Computed values

- O2Si (Pnma, #62): PBEsol mean electron effective mass 0.48 electron masses [experiment: O2Si (amorphous): electron mass 0.5 m_e (film, tunnelling effective mass, thermally grown thin oxide, Fowler-Nordheim tunnelling)]
- CoCuTi (I4mm, #107): PBEsol formation energy -0.22 eV per atom